Simulation summary

PET-OMat-S (machine-learned potential) run on Li2NbSbO6 in R-3, #148 finished: volume per atom = 11 Å3/atom